Calculations on ordered GaP<sub>0.6</sub>As<sub>0.4</sub> (No. 5) ((010) in-plane biaxial strain of -2%) with r2SCAN meta-GGA yield a largest P–ligand distance in the first coordination shell of 2.353 angstrom and a lattice strain Δd/d<sub>0</sub> of the (010) planes of 1.661 %. With r2SCAN meta-GGA, we obtain for Ga2Al6P6BiSb (Cm) (at 0.5 GPa) a largest P–ligand distance in the first coordination shell of 2.416 angstrom and a relative change in volume ΔV/V<sub>0</sub> of -0.649 %. Calculations on B<sub>7</sub>N<sub>3</sub>P<sub>3</sub>As (No. 44) with HSE06 hybrid DFT yield a largest P–ligand distance in the first coordination shell of 1.901 angstrom. With HSE06 hybrid DFT, we obtain for SrCaZnP<sub>2</sub> (No. 36) ((001) in-plane biaxial strain of -2%) a largest P–ligand distance in the first coordination shell of 3.088 angstrom and a lattice strain Δd/d<sub>0</sub> of the (001) planes of 2.206 %.